Calculated properties

| Compound | Symmetry | Case | Functional | Remark | Work function Φ [eV] |
|---|---|---|---|---|---|
| cubic Y6Al2C(111) surface | Fm-3m, #225 | slab thickness = 11.1 Å | HSE06 | - | 3.65 |
| Y8FeGa2 | C2/m | (110) surface, 14.3 Å film | HSEsol | - | 3.16 |
| orthorhombic Mg2Y3Au3Zn(010) surface | Amm2, #38 | slab thickness = 6.5 Å | BEEF-vdW | - | 3.42 |
| IrSiTe | P21/c | (001) surface, 14.5 Å film | HSE06 | doubtful | 4.61 |
| tetragonal ScV2Ga4(101) surface | I4/mmm, #139 | slab thickness = 4.0 Å | LDA | - | 4.83 |
| IrAuSn4 | - | film, in (101) orientation,, roughly 11 Å in thickness, a {111} face of the cubic parent, outermost tin substituted with indium | rMS-RPBEl | - | 4.04 |
| Th2NSbO | - | film, in (100) orientation,, thickness ≈ 10 Å, Hf substituted for the outermost Th | r2SCAN | - | 3.63 |
| monoclinic Ta3Mo(100) surface | C2/m, #12 | slab thickness = 9.2 Å | r2SCAN | - | 4.74 |
| orthorhombic Ti2Ta2Zn(001) surface | Fmmm, #69 | slab thickness = 11.0 Å | HSE06 | - | 5.15 |
| Ni2B | Pnma | (001) surface, 12.5 Å film | r2SCAN | - | 4.89 |
| orthorhombic Ti3AlO(110) surface | Cmcm, #63 | slab thickness = 5.8 Å | HSE06 | - | 3.55 |
| orthorhombic W5Ag(010) surface | Cmmm, #65 | slab thickness = 13.9 Å | PBEsol | - | 4.47 |